ordered In0.2Ga0.4Al0.4P in C222, #21 by r²SCAN => hole eff. mass (directional harmonic avg.) 0.292 m₀, ΔE vs. I-4m2 order -4.382 meV per atom
Ni5Si in Pmmn, no spin by r²SCAN => calculated E_gap 0.00 eV
Pb2Zn3STe4 in R3m, #160 by GGA-PBEsol (remark: doubtful: the gap is so narrow that the bands may be inverted) => hole eff. mass (directional harmonic avg.) 0.312 m₀
WRu3 in Imm2, #44, uniaxial strain ∥ [001]: -4.5%, transverse dimensions constant by r²SCAN => density of electronic states g(E) within roughly 0.2 eV on either side of the Fermi level 0.740 states/eV per atom, average vF 5.186 10⁵ m/s, energy relative to the unstrained structure 56.65 meV per atom, stress along the uniaxial loading direction (positive for tension) -29.83 GPa